orthorhombic C4H11NO2S [Pmn21], +1.12% shear, axes [100] and [001]
functional: HSE06+D3
calculated Eg (direct): 8.098 eV
hole effective mass (harmonic mean over directions): 1.464 m₀
energy difference ΔE with respect to the unstrained lattice: 0.055 meV atom⁻¹
tangential stress: 0.175 GPa

Nb2TiTa2C5 [R3m]
functional: DFT-r2SCAN
average volume per atom: 11.0 Å^3/atom

trigonal HgMn3Se3Te [P3m1]
functional: HISS
remark: not the ground state
magnetic moment per atom: 1.88 μB per atom

rhombohedral La2PbSnO6 [R3]
functional: HSE06+BSE
remark: doubtful
exciton binding energy (lowest direct state): 0.489 eV
energy of the first bright exciton: 3.453 eV
threshold energy for strong absorption (10 per micrometer): 3.368 eV
reflectivity at 589 nm: 15.01 %
n at 589 nm: 2.265